Calculated properties

O2 adsorbed on the (111) face of iridium with an existing adlayer of 1.9 acac/nm² (1.61 nm² cell, acac: acetylacetonate) was studied in rev-vdW-DF2 (remark: an adsorbed state may be short-lived), where its shortest bond from adsorbate O to surface Ir equals 1.98 Å and its O-O bond length within the adsorbate equals 1.45 Å.